Calculated properties

Formula	Space group	Functional	Formation energy per atom [eV per atom]
Ba2Sr2Ta2O9	No. 164	r2SCANh	-3.26
RbAgO2	No. 63	DFT-PBE	-0.69
BaFe2S4	No. 97	DFT-r2SCAN	-1.17
NiAs-type IrTe	-	r2SCAN+rVV10	0.07